Relaxed structures from a DFT study of Si on C's site near the interface of nitrided SiO2 on the polar faces of 4H-SiC

They can include metastable forms and reference structures, such as a clean host or a free molecule. Learned potentials proposed many of the starting structures, and made any amorphous part.

A periodic cell (C165H6N26O124Si245, charge +1, net moment 1 μB), relaxed in HSE06:
566
Lattice="10.6704 11.089 0 -11.524 11.089 0 -0.4669 -0.38 26.8402" pbc="T T T"
C -3.535 11.788 0.556
C 7.565 11.788 0.556
C 3.29 7.289 0.697
C 0.205 7.944 0.689
C -9.492 13.147 0.729
C 1.605 13.15 0.725
C 2.863 18.38 0.705
C -0.219 19.032 0.691
C -0.966 2.938 0.816
C -4.76 6.517 0.766
C -1.393 14.027 0.815
C -5.183 17.603 0.759
C 1.216 5.057 0.878
N -2.724 8.785 0.907
N 8.378 8.783 0.905
N -5.69 9.564 0.893
N 5.409 9.564 0.884
N -0.553 10.968 0.913
N 10.547 10.968 0.918
N -6.515 12.463 0.948
N 4.582 12.467 0.94
C 0.79 16.149 0.88
N -1.851 5.823 1.025
N -8.645 10.247 0.965
N 2.452 10.248 0.955
N -4.426 14.694 0.993
N 6.67 14.698 0.989
N -7.326 15.369 0.992
N 3.769 15.374 0.994
N -2.274 16.91 1.03
Si -6.07 7.853 1.302
Si 5.03 7.851 1.292
Si 1.993 8.548 1.336
Si -1.052 9.286 1.306
Si -3.993 10.006 1.271
Si 7.108 10.004 1.264
Si -1.795 12.221 1.317
Si 9.305 12.221 1.322
Si 1.567 19.637 1.346
Si -1.475 20.374 1.309
Si 0.767 3.33 1.438
Si -2.321 4.135 1.446
Si 2.949 5.513 1.433
Si -3.051 7.075 1.418
Si -6.957 10.756 1.383
Si 4.142 10.757 1.371
Si -9.945 11.411 1.374
Si 1.151 11.412 1.365
Si -4.84 12.989 1.366
Si 6.258 12.993 1.359
Si -7.762 13.675 1.379
Si 3.335 13.679 1.373
Si 0.341 14.423 1.434
Si -2.747 15.223 1.448
Si -5.679 15.864 1.45
Si 2.521 16.606 1.441
Si -3.475 18.163 1.417
Si -0.162 6.247 1.475
Si 5.417 15.867 1.451
Si -0.586 17.338 1.481
C -6.103 7.772 3.215
C 4.996 7.77 3.205
C 1.991 8.493 3.231
C -0.974 9.236 3.216
C -3.968 10.028 3.2
C 7.134 10.026 3.19
C -1.844 12.221 3.219
C 9.259 12.221 3.224
C 6.287 12.948 3.247
C 1.566 19.584 3.242
C -1.396 20.325 3.221
C 0.747 3.331 3.304
C -2.266 4.087 3.312
C 2.886 5.559 3.299
C -0.124 6.284 3.324
C -3.119 7.056 3.293
C -6.954 10.731 3.267
C 4.145 10.733 3.255
C -9.944 11.466 3.263
C 1.15 11.469 3.253
C -4.813 12.943 3.256
C -7.809 13.677 3.273
C 3.288 13.682 3.267
C 0.321 14.426 3.299
C -2.692 15.176 3.314
C -5.667 15.916 3.315
C 5.43 15.917 3.317
C 2.457 16.653 3.309
C -0.546 17.376 3.332
C -3.545 18.145 3.291
Si 8.841 10.485 3.849
Si 0.301 1.602 3.891
Si 2.455 3.826 3.917
Si -0.55 4.558 3.926
Si -3.54 5.328 3.93
Si 4.584 6.062 3.91
Si 1.589 6.776 3.896
Si -1.408 7.537 3.91
Si -4.398 8.297 3.87
Si 6.699 8.298 3.864
Si -7.387 9.004 3.874
Si 3.712 9.002 3.855
Si 0.719 9.736 3.864
Si -2.259 10.485 3.851
Si -5.247 11.228 3.888
Si 5.86 11.231 3.868
Si -8.236 11.956 3.901
Si 2.862 11.961 3.883
Si -0.133 12.699 3.874
Si -3.118 13.441 3.896
Si 7.983 13.441 3.893
Si -6.097 14.177 3.906
Si 5.001 14.177 3.904
Si 2.028 14.918 3.918
Si -0.976 15.65 3.929
Si -3.967 16.417 3.93
Si 4.157 17.151 3.916
Si 1.165 17.875 3.917
Si -1.834 18.627 3.912
Si 0.297 20.826 3.88
C 0.302 1.604 5.782
C 2.449 3.829 5.801
C -0.549 4.564 5.805
C -3.539 5.323 5.811
C 4.579 6.063 5.799
C 1.583 6.77 5.777
C -1.408 7.536 5.8
C -4.402 8.281 5.779
C 6.694 8.283 5.775
C -7.385 9.001 5.781
C 3.712 9.001 5.76
C 0.724 9.734 5.76
C -2.26 10.479 5.761
C 8.84 10.478 5.756
C -5.247 11.225 5.79
C 5.869 11.231 5.76
C -8.232 11.959 5.794
C 2.865 11.964 5.775
C -0.141 12.709 5.758
C -3.115 13.44 5.79
C 7.989 13.439 5.786
C -6.092 14.182 5.795
C 5.006 14.18 5.796
C 2.021 14.921 5.805
C -0.977 15.66 5.809
C -3.968 16.414 5.81
C 4.154 17.15 5.803
C 1.161 17.878 5.806
C -1.837 18.626 5.799
C 0.302 20.822 5.778
Si 1.137 11.476 6.341
Si 0.737 3.33 6.406
Si -2.263 4.081 6.404
Si 2.875 5.556 6.408
Si -0.129 6.296 6.403
Si -3.118 7.049 6.42
Si -6.102 7.782 6.42
Si 4.993 7.785 6.414
Si 2.001 8.485 6.368
Si -0.978 9.257 6.409
Si -3.968 9.997 6.407
Si 7.135 9.999 6.399
Si -6.955 10.726 6.413
Si 4.168 10.736 6.358
Si -9.941 11.456 6.397
Si -1.838 12.2 6.388
Si 9.266 12.196 6.391
Si -4.819 12.948 6.416
Si 6.287 12.948 6.409
Si -7.796 13.685 6.41
Si 3.301 13.687 6.41
Si 0.306 14.426 6.404
Si -2.692 15.173 6.405
Si -5.673 15.912 6.421
Si 5.426 15.911 6.423
Si 2.45 16.651 6.417
Si -0.555 17.394 6.41
Si -3.546 18.14 6.418
Si 1.583 19.6 6.423
Si -1.404 20.346 6.41
C 1.994 8.47 8.249
C 4.18 10.74 8.239
C 1.128 11.483 8.208
C -1.404 1.102 8.272
C 0.738 3.332 8.29
C -2.268 4.085 8.277
C -5.248 4.819 8.315
C 2.876 5.556 8.291
C -0.134 6.3 8.283
C -3.114 7.044 8.316
C -6.103 7.776 8.312
C 4.988 7.782 8.316
C -9.089 8.509 8.322
C -0.973 9.261 8.317
C -3.968 9.993 8.305
C 7.132 9.997 8.299
C -6.956 10.724 8.311
C -9.937 11.45 8.278
C -1.835 12.194 8.275
C -4.819 12.952 8.308
C 6.288 12.952 8.303
C -7.79 13.689 8.29
C 3.306 13.688 8.301
C 0.307 14.427 8.294
C -2.699 15.179 8.281
C -5.678 15.912 8.312
C 2.452 16.649 8.298
C -0.561 17.399 8.289
C -3.545 18.136 8.314
C -1.402 20.349 8.305
Si 2.435 10.233 8.671
Si -1.002 2.834 8.861
Si -3.96 3.593 8.933
Si 1.162 5.088 8.885
Si -1.831 5.798 8.929
Si -4.824 6.546 8.944
Si 3.281 7.272 8.942
Si 0.29 8.007 8.942
Si -2.685 8.771 8.942
Si -5.676 9.493 8.945
Si 5.427 9.502 8.933
Si -11.636 10.982 8.93
Si -0.54 10.99 8.924
Si -3.541 11.718 8.929
Si 7.567 11.719 8.93
Si -6.527 12.451 8.935
Si 4.585 12.457 8.929
Si -9.487 13.162 8.882
Si 1.602 13.166 8.877
Si -1.435 13.929 8.861
Si -4.395 14.683 8.932
Si -7.38 15.41 8.943
Si 0.736 16.189 8.886
Si -2.258 16.896 8.929
Si -5.254 17.637 8.943
Si -0.132 19.112 8.947
Si -3.106 19.863 8.935
Si -7.807 7.279 8.954
Si -8.665 10.233 8.951
Si 3.719 15.417 8.95
C -1.01 2.832 10.711
C -9.476 13.149 10.743
C -1.444 13.928 10.715
C -3.944 3.614 10.83
C 1.161 5.095 10.75
C -1.843 5.783 10.832
C -4.823 6.547 10.84
C -2.686 8.78 10.838
C -5.684 9.481 10.845
C 5.455 9.484 10.85
C -11.626 10.991 10.836
C -3.551 11.723 10.829
C 7.574 11.727 10.832
C -6.533 12.448 10.83
C 4.627 12.517 10.838
C 1.616 13.18 10.759
C -4.388 14.688 10.828
C 0.736 16.212 10.752
C -2.254 16.893 10.832
C -5.254 17.639 10.841
C -3.092 19.867 10.831
C 3.281 7.226 10.865
C -7.815 7.271 10.861
C 0.217 7.952 10.866
C -8.671 10.226 10.862
Si 2.409 10.23 10.861
C -0.56 11 10.854
C -7.373 15.399 10.854
C 3.721 15.423 10.861
C -0.142 19.11 10.855
Si 0.733 3.321 11.141
Si 0.284 14.463 11.151
Si -1.375 1.144 11.434
Si -2.229 4.059 11.437
Si -3.11 7.043 11.437
Si -1.86 12.254 11.446
Si -4.836 12.967 11.44
Si -2.668 15.163 11.437
Si -3.535 18.141 11.433
Si -5.227 4.827 11.48
Si 2.843 5.496 11.497
Si -0.157 6.226 11.496
Si -6.111 7.751 11.492
Si 4.981 7.753 11.502
Si -9.109 8.496 11.483
Si -0.991 9.267 11.493
Si -3.985 9.997 11.456
Si 7.161 10.003 11.462
Si -6.957 10.722 11.459
Si -9.929 11.479 11.499
Si 6.319 12.998 11.451
Si -7.82 13.676 11.459
Si 3.295 13.704 11.478
Si -5.662 15.912 11.478
Si 2.42 16.638 11.491
Si -0.553 17.38 11.486
Si -1.394 20.372 11.474
Si 1.883 8.247 11.613
Si 4.375 10.836 11.583
Si 0.951 11.712 11.704
C 0.735 3.322 12.865
C 0.3 14.407 12.879
C -1.363 1.171 13.332
C -3.098 7.057 13.301
C -3.991 10.01 13.34
C -6.96 10.709 13.348
C -1.808 12.267 13.345
C -4.847 12.976 13.307
C 6.27 12.977 13.326
C -3.526 18.153 13.296
C -2.192 4.047 13.354
C -5.19 4.833 13.393
C 2.821 5.487 13.437
C -6.129 7.719 13.412
C 4.966 7.721 13.419
C -9.128 8.484 13.367
C -0.988 9.31 13.401
C 7.122 10.013 13.351
C 4.177 10.723 13.443
C -7.836 13.695 13.366
C 3.262 13.705 13.386
C -2.625 15.144 13.354
C -5.62 15.921 13.391
C 2.394 16.594 13.426
C -0.557 17.349 13.435
C -1.406 20.404 13.381
C -0.134 6.234 13.456
C 1.95 8.43 13.458
C -9.929 11.502 13.485
C 1.135 11.533 13.611
Si 0.363 1.832 13.888
Si -2.674 2.36 13.935
Si 2.211 3.719 13.885
Si -0.375 4.366 13.901
Si -3.43 5.329 13.924
Si -7.414 8.981 13.926
Si -5.274 11.252 13.946
Si -3.134 13.456 13.929
Si 1.78 14.839 13.889
Si -0.81 15.496 13.894
Si -3.863 16.428 13.922
Si -1.424 7.571 13.97
Si -4.4 8.262 13.968
Si 6.703 8.266 13.971
Si 3.686 8.968 13.959
Si -2.306 10.554 13.954
Si 8.819 10.558 13.95
Si 5.868 11.261 14.006
Si -8.189 11.973 14.001
Si -0.109 12.968 13.971
Si -6.109 14.217 13.99
Si 5.007 14.224 14.004
Si -1.848 18.68 13.956
Si -6.545 5.963 14.056
Si 4.551 5.955 14.059
Si 1.555 6.685 14.144
Si -10.374 9.742 14.065
Si 0.701 9.721 14.117
Si 2.924 11.996 14.057
Si 1.138 17.828 14.082
C 0.736 3.285 15.181
C 0.291 14.444 15.199
H -4.384 8.26 15.448
O -3.139 5.448 15.535
H 6.709 8.259 15.45
O -7.613 8.94 15.546
O -3.562 16.555 15.53
O -2.669 2.204 15.573
O 3.477 8.921 15.578
O -2.555 10.748 15.583
O 8.577 10.752 15.583
O -7.887 12.059 15.622
O -3.142 13.287 15.564
O 4.551 5.677 15.696
N -1.59 7.763 15.68
N -5.23 11.509 15.684
N 5.918 11.527 15.733
O 3.243 12.081 15.67
N -6.157 14.197 15.748
O 4.118 16.764 15.693
N -2.019 18.88 15.665
N 0.731 9.401 15.849
N 4.967 14.209 15.761
N 0.313 20.519 15.807
N 1.625 6.755 15.908
N 1.202 17.888 15.857
Si -3.613 11.853 16.194
Si 7.544 11.865 16.219
H 0.722 3.252 16.268
Si -8.967 8.44 16.286
Si 2.125 8.404 16.317
Si -6.476 12.56 16.291
Si 4.667 12.578 16.323
H 0.273 14.431 16.286
Si -2.112 6.308 16.441
Si -2.535 17.424 16.429
O -0.748 5.426 16.718
Si -0.627 8.754 16.726
Si -6.511 15.587 16.738
Si 4.587 15.596 16.743
O -1.165 16.548 16.692
Si -1.042 19.877 16.694
Si 0.595 6.231 17.218
Si 0.182 17.356 17.178
O -4.979 5.19 17.718
O 0.014 7.661 17.748
O -5.395 16.268 17.705
O -3.303 17.871 17.745
O -0.396 18.783 17.715
O -2.878 6.768 17.754
O -8.51 8.429 17.81
O 2.577 8.407 17.841
O -1.33 9.684 17.841
O -3.62 11.969 17.769
O 7.545 11.973 17.795
O -7.598 15.024 17.84
O 3.495 15.023 17.838
O -1.732 20.798 17.826
O -6.629 12.61 17.903
O 4.519 12.635 17.934
Si -4.221 6.355 18.537
Si -4.644 17.44 18.523
O 1.145 5.637 18.64
O 0.726 16.752 18.602
O -5.132 7.682 18.704
O 5.962 7.673 18.694
O 0.263 0.674 18.85
O -0.125 11.734 18.812
Si -7.534 13.677 18.756
Si 3.581 13.687 18.769
O -9.017 13.081 18.954
O 2.109 13.061 18.956
Si -1.078 10.481 19.222
Si -1.507 21.563 19.229
Si -8.635 8.864 19.346
O -5.057 10.342 19.318
O 6.029 10.339 19.297
Si -3.9 11.481 19.274
Si 7.207 11.46 19.283
Si 2.469 8.844 19.377
O -9.043 10.426 19.352
O 2.079 10.41 19.392
Si -9.809 11.837 19.57
Si 1.307 11.822 19.568
Si -5.564 8.849 19.743
Si 5.541 8.841 19.736
O 8.569 10.795 19.794
O -2.511 10.87 19.776
O -3.655 5.81 19.939
O -4.076 16.896 19.924
O -7.155 8.797 19.974
O 3.954 8.768 19.992
Si 0.257 17.47 20.025
O -0.958 6.212 20.141
Si 0.678 6.369 20.053
O 1.431 7.827 20.107
O -4.119 12.824 20.136
O -1.378 17.297 20.119
O 1.005 18.929 20.076
O 6.998 12.799 20.154
O -6.914 13.875 20.224
O 4.191 13.906 20.236
O -0.377 9.83 20.567
O -0.791 20.912 20.566
Si -2.294 5.506 20.761
Si -2.715 16.602 20.751
O -2.172 3.879 20.853
O -2.603 14.975 20.861
O 6.236 8.471 21.136
O -4.893 8.466 21.151
O -10.09 11.959 21.172
O 0.991 11.969 21.162
Si -3.173 2.698 21.345
Si -3.616 13.798 21.338
O 1.188 5.65 21.413
O 0.767 16.763 21.394
Si -6.404 13.702 21.745
Si -10.878 10.687 21.833
Si 0.209 10.698 21.832
Si 4.705 13.706 21.753
O -4.988 14.476 21.89
O 6.128 14.467 21.899
O -2.532 6.1 22.233
O -3.474 10.41 22.156
O 7.612 10.426 22.176
O -6.087 12.168 22.175
O 5.01 12.166 22.168
O -2.954 17.214 22.216
O -2.442 1.838 22.509
Si -4.48 9.208 22.507
Si 6.617 9.21 22.503
O -2.895 12.924 22.498
O -0.562 0.061 22.772
O -9.831 9.923 22.805
O 1.262 9.936 22.8
O -0.996 11.166 22.773
O -7.543 14.212 22.754
O 3.574 14.214 22.768
Si 1.291 5.775 23.015
Si -2.555 11.422 23
Si 8.555 11.422 23.012
Si 0.869 16.87 22.999
O -5.755 9.823 23.273
O 5.324 9.812 23.251
O -3.751 8.148 23.435
O 7.342 8.154 23.439
Si -3.369 6.597 23.498
O 2.338 6.917 23.459
Si 4.864 11.325 23.542
O 1.415 15.457 23.525
Si -3.789 17.693 23.491
O 1.913 18.007 23.462
O 1.836 4.369 23.557
Si -6.234 11.331 23.552
O -4.703 5.703 23.689
O -5.119 16.793 23.682
O -0.517 17.2 23.75
O -0.097 6.114 23.756
O -7.793 11.302 23.888
O 3.306 11.307 23.887
Si 3.189 3.661 24.043
Si 2.761 14.757 24.04
Si -9.06 10.361 24.166
Si 2.039 10.366 24.162
O -2.91 11.105 24.565
O 8.211 11.106 24.579
O -6.515 7.323 24.694
O 4.585 7.315 24.688
O 4.205 4.68 24.781
Si -5.809 5.869 24.841
Si 5.296 5.864 24.834
O -2.461 6.533 24.814
Si -8.11 7.526 24.801
Si 2.991 7.526 24.794
O 5.727 11.947 24.784
O -5.383 11.966 24.796
O 3.763 15.78 24.789
O -2.878 17.626 24.804
O -8.542 9.055 24.937
O 2.56 9.057 24.925
Si -0.976 6.047 25.11
O -10.011 11.229 25.134
O 1.089 11.232 25.133
O -8.87 13.627 25.077
O 2.219 13.636 25.073
Si -1.395 17.138 25.106
O -0.044 2.171 25.23
O -0.475 13.259 25.228
O -2.819 2.363 25.367
O -3.245 13.452 25.366
O -1.121 4.47 25.488
Si -3.92 11.955 25.519
Si 7.185 11.951 25.52
O -1.546 15.562 25.487
Si 1.432 1.658 25.691
Si 1.003 12.751 25.687
Si -1.359 2.911 25.839
Si -1.786 14.002 25.838
O 2.542 6.717 26.135
O -0.299 7.138 26.139
O 2.115 17.805 26.143
O -0.722 18.227 26.14
O -4.993 5.876 26.227
O -5.412 16.962 26.222
H 0.786 4.68 26.629
H 0.364 15.78 26.631
